First-principles data

r2SCAN molecular dynamics run on surface-fluorinated monoclinic HfO2(-111) (F areal density 18.3 nm⁻²), recoil ejection of HfF from the surface, kick along the outward normal to the group HfF as a whole, which has 3 Hf-O and 4 Hf-F bonds to the surface and whose Hf lies 1.78 Å below the highest atom, 1.31 nm² cell at 0 K, one trajectory after a recoil of 13.84 eV finished: angle of its flight from the normal (as the HfF3 comes clear) = 13 degrees, kinetic energy of its lateral motion (as the HfF3 comes clear) = 0.15 eV, kinetic energy of its rotation and vibration (as the HfF3 comes clear) = 0.24 eV, kinetic energy of the slab (as the HfF3 comes clear) = 2.04 eV, largest displacement in the slab (as the HfF3 comes clear) = 1.53 Å
r2SCAN molecular dynamics run on initially clean Si(100)-p(2×2) (asymmetric dimers) with 10.2 Br/nm² added, recoil ejection of Br from the surface, kick along the outward normal to the Br atom, which has 1 Br-Si bond to the surface and is outermost, 1.18 nm² cell at 0 K, one trajectory after a recoil of 3.014 eV finished: angle of its flight from the normal (as the Br3Si comes clear) = 34 degrees, kinetic energy of its lateral motion (as the Br3Si comes clear) = 0.07 eV, kinetic energy of its rotation and vibration (as the Br3Si comes clear) = 0.29 eV, kinetic energy of the slab (as the Br3Si comes clear) = 0.11 eV, largest displacement in the slab (as the Br3Si comes clear) = 0.47 Å